Computed values

[HSE06 on r²SCAN geometries] InGaZnO₄ (amorphous, quench rate = 270 K/ps), O atom (bonded to 1 Ga and 2 Zn; 3.08 Å from the defect) at an O vacancy holding one H (charge +1; as H on metal; the missing O was bonded to 2 In and 2 Ga; nearest metals Ga at 1.9 Å, In at 2.2 Å, Ga at 2.6 Å, In at 2.8 Å and In at 3.5 Å) (remark: such values missed their lab check; a learned potential made the glass; the sign means little, as η is near 1): ¹⁷O quadrupole coupling C_Q (eQV_zz/h) = -4.01 MHz